Simulation summary

CO on non-crystalline SiO2 with 2.1 O–SiMe3 and 2.1 OH per nm², not dissociated, surface concentration 0.69E14 cm-2 by HSE06-D3//r²SCAN+rVV10 (remark: not checked against measurements; one small patch, and a learned potential made the glass; the surface is metastable, as it has a lower form; at best metastable, as a reacted form is lower in r2SCAN+rVV10) -> energy of adsorption, negative when adsorption is favorable -0.22 eV
MoO2Cl2 adsorbed on Si(100)-(2×1), with one F on each dimer atom, coverage 0.85 per nm², intact by RPBE-D3//r²SCAN+rVV10 (remark: not checked against measurements; a bond of the surface opens) -> energy of adsorption, negative when adsorption is favorable -0.43 eV
benzotriazole adsorbed on Ru(0001), with a quarter layer of O in hcp hollows (2×2), not dissociated, surface concentration 0.99E14 cm-2 by r²SCAN+rVV10 (remark: not checked against measurements) -> energy of adsorption, negative when adsorption is favorable -1.91 eV
H2/m-HfO2(-111) adsorption system, fluorinated surface with 18.3 fluorine atoms/nm², not dissociated, surface concentration 0.76E14 cm-2 by RPBE-D3//r²SCAN+rVV10 (remark: not checked against measurements; the surface is metastable, as it has a lower form) -> energy of adsorption, negative when adsorption is favorable -0.08 eV
AlMe2(OiPr) adsorbed on bare α-Al2O3(0001), not dissociated, surface concentration 0.73E14 cm-2 by HSE06-D3//r²SCAN+rVV10 (remark: not checked against measurements; counts from the monomer, though the vapour can be largely dimers; at best metastable, as a reacted form is lower in r2SCAN+rVV10) -> energy of adsorption, negative when adsorption is favorable -5.21 eV
SiH4 adsorbed on bare β-Si3N4(0001), coverage 0.67 per nm², intact by CCSD(T)-corrected RPA+rSE//r²SCAN+rVV10 (remark: not checked against measurements; the surface is metastable, as it has a lower form; at best metastable, as a reacted form is lower in r2SCAN+rVV10) -> energy of adsorption, negative when adsorption is favorable -0.86 eV
CH3CH(CH3)NCHCH3 adsorbed on NiSi(111) exposing both Ni and Si atoms by rev-vdW-DF2 (remark: this method missed its lab check) -> Ead (negative = bound) -2.19 eV, formation energy referenced to gas-phase CH4, NH3 and H2 2.33 eV
SiCl4 adsorbed on fluorinated wurtzite ZnO(0001), with 5.6 bridging F per nm², not dissociated, surface concentration 0.92E14 cm-2 by HSE06-D3//r²SCAN+rVV10 (remark: not checked against measurements; the slab has an unscreened polarization field; at best metastable, as a reacted form is lower in r2SCAN+rVV10; a bond of the surface opens) -> energy of adsorption, negative when adsorption is favorable -1.50 eV